Simulation summary

SnCaBa, thin (001)-oriented layer, ~10 Å thick by rVV10 → ionization energy 2.65 eV
ordered CdS0.5Te0.5 in Pmn21, (100)-oriented surface, slab thickness = 6.5 Å by HSE → ionization energy 6.08 eV
HfZrTi2S8, sheet by HISS → ionization energy 7.15 eV
Bi2Sb2Se3Te3, neutral Bi-on-Te antisite defect (Bi_Te) (3-fold site) in a sheet, 20-site supercell by TASK (remark: doubtful) → ionization energy 4.92 eV
PbGaIO6 in P312, (11-20)-oriented surface, slab thickness = 10.3 Å by HSE → ionization energy 8.07 eV
CuScBaTe3 in P21/m, (001)-oriented surface, slab thickness = 9.2 Å by HISS+SOC → ionization energy 5.34 eV
TiZr2HfS8 in Pm, 2D sheet, number of layers: 2 by r2SCAN+rVV10 → ionization energy 6.56 eV
boron monoselenide (BSe) in P-3m1, 2D sheet, number of layers: 3 by EV93 → ionization energy 4.80 eV